When Mg4SSe2Te (Pmm2) is calculated with GGA-PBEsol (remark: without LO-TO splitting), the highest optical phonon frequency at Γ is 337 cm⁻¹.